First-principles data

tetragonal AgAlGeS4 (I-4, #82) / r2SCAN meta-GGA / mean on-site force constant Φii of Ag 48 N/m / mean on-site force constant Φii of Al 201 N/m / mean on-site force constant Φii of Ge 258 N/m / mean on-site force constant Φii of S 153 N/m
orthorhombic Ba2OI2 (Ibam, #72) / r²SCAN+rVV10 / mean on-site force constant Φii of Ba 85 N/m / mean on-site force constant Φii of O 92 N/m / mean on-site force constant Φii of I 35 N/m
monoclinic CaLa2F8 (C2/m, #12) / r2SCAN meta-GGA / mean on-site force constant Φii of Ca 112 N/m / mean on-site force constant Φii of La 218 N/m / mean on-site force constant Φii of F 88 N/m
tetragonal Ni2W(CN)8 (I4/mcm, #140) / r2SCAN meta-GGA / mean on-site force constant Φii of Ni 401 N/m / mean on-site force constant Φii of W 718 N/m / mean on-site force constant Φii of C 728 N/m / mean on-site force constant Φii of N 735 N/m
orthorhombic Al2Te2Se (Imm2, #44) / r²SCAN+rVV10 / mean on-site force constant Φii of Al 148 N/m / mean on-site force constant Φii of Te 118 N/m / mean on-site force constant Φii of Se 123 N/m
rhombohedral K4BeAs2 (R-3m, #166) / r²SCAN+rVV10 / mean on-site force constant Φii of K 27 N/m / mean on-site force constant Φii of Be 139 N/m / mean on-site force constant Φii of As 94 N/m
monoclinic MgPTe3 (C2/m, #12) / r²SCAN+rVV10 / mean on-site force constant Φii of Mg 59 N/m / mean on-site force constant Φii of P 220 N/m / mean on-site force constant Φii of Te 93 N/m
monoclinic TaS3 (C2/m, #12) / r²SCAN+rVV10 / mean on-site force constant Φii of Ta 307 N/m / mean on-site force constant Φii of S 174 N/m